DFT results

We ran r2SCAN+rVV10 on InSn₂Bi [I4/mmm] (remark: metallic, and in good metals electrons carry most of the heat) and found that its bulk over shear modulus is 4.57, its longitudinal sound speed is 2.91 km/s, its transverse sound speed is 1.20 km/s, its mean sound speed is 1.36 km/s, its Debye temperature is 131 K and its minimum lattice thermal conductivity is 0.31 W/(m K). When ZrMnRu₂ [P4/mmm] is calculated with r²SCAN (remark: metallic, and in good metals electrons carry most of the heat), the bulk over shear modulus is 1.95, the longitudinal sound speed is 5.87 km/s, the transverse sound speed is 3.24 km/s, the mean sound speed is 3.61 km/s, the Debye temperature is 431 K and the minimum lattice thermal conductivity is 1.1 W/(m K). When Ag₃(PO₄)₂ [P1] is calculated with r²SCAN, the bulk over shear modulus is 3.49, the longitudinal sound speed is 3.85 km/s, the transverse sound speed is 1.75 km/s, the mean sound speed is 1.98 km/s, the Debye temperature is 241 K and the minimum lattice thermal conductivity is 0.69 W/(m K). When CaCl₂·2H₂O [Pbcn] is calculated with r2SCAN+rVV10, the bulk over shear modulus is 2.12, the longitudinal sound speed is 3.88 km/s, the transverse sound speed is 2.09 km/s, the mean sound speed is 2.33 km/s, the Debye temperature is 287 K and the minimum lattice thermal conductivity is 0.77 W/(m K). We ran r²SCAN on ScZrCuZn [F4̄3m] (remark: metallic, and in good metals electrons carry most of the heat) and found that its bulk over shear modulus is 2.48, its longitudinal sound speed is 5.05 km/s, its transverse sound speed is 2.58 km/s, its mean sound speed is 2.89 km/s, its Debye temperature is 330 K and its minimum lattice thermal conductivity is 0.83 W/(m K). We ran r2SCAN+rVV10 on C₁₀H₈B₂N₄F₄ [C2/m] and found that its bulk over shear modulus is 2.35, its longitudinal sound speed is 3.73 km/s, its transverse sound speed is 1.94 km/s, its mean sound speed is 2.17 km/s, its Debye temperature is 307 K and its minimum lattice thermal conductivity is 0.95 W/(m K). When BaSrMgTeO6 [F-43m] is calculated with r²SCAN, the bulk over shear modulus is 1.52, the longitudinal sound speed is 6.37 km/s, the transverse sound speed is 3.77 km/s, the mean sound speed is 4.18 km/s, the Debye temperature is 529 K and the minimum lattice thermal conductivity is 1.4 W/(m K). When TiTaAu₄ [P4/mmm] is calculated with r²SCAN (remark: metallic, and in good metals electrons carry most of the heat), the bulk over shear modulus is 3.41, the longitudinal sound speed is 3.73 km/s, the transverse sound speed is 1.72 km/s, the mean sound speed is 1.93 km/s, the Debye temperature is 223 K and the minimum lattice thermal conductivity is 0.60 W/(m K).